Calculated properties

Within DD-r²SCAN, Rh in an interstitial position (Rh_i) in baddeleyite-type hafnium(IV) oxide (net spin 0 μB at charge +3 and 1 μB at charge +2) is found to have a mass-weighted displacement ΔQ between the charge states (+3/+2) of 4.17 amu^½ Å and a largest displacement of an atom between the charge states (+3/+2) of 0.49 Å.